First-principles data

oxygen vacancy (V_O) in amorphous gallium zinc oxide with Ga:Zn = 1:5, number of atoms: 150, sample index: 7 by r²SCAN + transition-state theory (remark: a learned potential made the glass; not checked against measurements; corrected for the glass's own relaxation) -> log10 D (cm²/s) at 100 °C, q = +2 -21.2, log10 D (cm²/s) at 200 °C, q = +2 -17.0, log10 D (cm²/s) at 300 °C, q = +2 -14.2, log10 D (cm²/s) at 400 °C, q = +2 -12.3
oxygen vacancy in amorphous In–Ga–Zn–O (In:Ga:Zn = 1:1:2), number of atoms: 162, sample index: 2 by HISS + transition-state theory with r²SCAN prefactors (remark: a learned potential made the glass; not checked against measurements) -> log10 D (cm²/s) at 100 °C, q = +2 -19.9, log10 D (cm²/s) at 200 °C, q = +2 -16.0